Compound  Symmetry  Case  Method  Remark  Result
NiCoNa2O4  C2/m  [100]–[010] shear strain: +1.8%  MACE-MPA-0 (machine-learned potential)  -  E_strain 0.556 meV atom⁻¹; σ_shear 0.969 GPa
AlGa2N3  P3m1  (0001)-plane biaxial strain: -2%  DFT-r2SCAN  -  E_strain 13.80 meV atom⁻¹; average in-plane normal stress (+ tensile, − compressive) -9.969 GPa
Au8Ag  I4/mmm  -0.5% uniaxial strain along [110]  DFT-r2SCAN  doubtful: the k-mesh, or the interpolation on it, may be too coarse  E_strain 0.185 meV atom⁻¹; uniaxial stress σ (positive in tension) -0.706 GPa
CuAl3W10Ti2  Fmm2  (001)-plane biaxial strain: +1.5%  CHGNet 0.3.0 (machine-learned potential)  -  E_strain 8.871 meV atom⁻¹; average in-plane normal stress (+ tensile, − compressive) 6.000 GPa
ordered In0.2Ga0.6Al0.2Sb  Cm  under uniaxial strain of +3% in the [1-100] direction  DFT-PBEsol  -  E_strain 5.457 meV atom⁻¹; uniaxial stress σ (positive in tension) 1.940 GPa
HfScLu3N4  Cm  [010]–[100] shear strain: +1.5%  PET-OMat-S (machine-learned potential)  -  E_strain 1.124 meV atom⁻¹; σ_shear 1.672 GPa
LiH3O2  C2/m  (001)-plane biaxial strain: +1.5%  PET-OMat-S+D3(BJ) (machine-learned potential)  -  E_strain 0.517 meV atom⁻¹; average in-plane normal stress (+ tensile, − compressive) 0.750 GPa
B2 W0.5Mo0.5  -  (001)-plane biaxial strain: -1%  EAM (force field)  -  E_strain 5.324 meV atom⁻¹; average in-plane normal stress (+ tensile, − compressive) -5.377 GPa